When Fe₃GaAl₂ (#47) is calculated with r2SCAN meta-GGA, the net magnetization is 0.00 μ_B/atom.

We ran r2SCAN meta-GGA on Rh2CdZn (Fm-3m) and found that its net magnetization is 0.00 μ_B/atom.

When LiSi₃BO₈ (#81) is calculated with r2SCAN meta-GGA, the net magnetization is 0.00 μ_B/atom.

We ran r2SCAN meta-GGA on HfSn₃ (#21) and found that its net magnetization is 0.00 μ_B/atom.